PBE0 gives orthorhombic La<sub>2</sub>CoO<sub>4</sub> a computed lowest direct bandgap of 4.25 eV, a volumetric mass density of 6.87 g/cm^3 and an energy relative to competing phases of 38 meV atom⁻¹.